| formula | space group | system | method | remark | result |
|---|---|---|---|---|---|
| SbSBr | Pnma | +1% biaxial strain in the (010) plane | PBE+D3 | - | effective mass of electrons 0.37 m0 |
| BaCaHfO6Zr | Pmmm | - | DFT-PBE | doubtful | orientationally averaged effective hole mass (harmonic average) 1.268 m0 |